DFT results

We ran r2SCAN meta-GGA on In4NP2As (R3m) and found that its lattice parameter along the a axis is 4.053 Å, its c is 40.01 Å, its ρ is 5.340 g/cm^3, its avg. NN distance r_NN is 2.425 Å, its min. In–1NN distance is 2.171 Å and its largest In–ligand distance in the first coordination shell is 2.639 Å.